First-principles data

compound, symmetry, theory, result
Cs2LiWF6, Fm-3m, DFT-PBEsol, ν_VRH 0.422
AlCoRuZr, F4̄3m, hybrid DFT (HSE06), ν_VRH 0.239; longitudinal wave velocity of the polycrystalline aggregate 6.762 km/s; polycrystalline transverse sound velocity 3.961 km/s; θD from elastic constants 537.5 K
AgNi₄Sc, F4̄3m, DFT (r2SCAN), ν_VRH 0.289; longitudinal wave velocity of the polycrystalline aggregate 5.779 km/s; polycrystalline transverse sound velocity 3.147 km/s; θD from elastic constants 445.4 K
Mg2GaGe, Amm2, DFT-PBEsol, ν_VRH 0.307; longitudinal wave velocity of the polycrystalline aggregate 4.676 km/s; polycrystalline transverse sound velocity 2.466 km/s; θD from elastic constants 304.3 K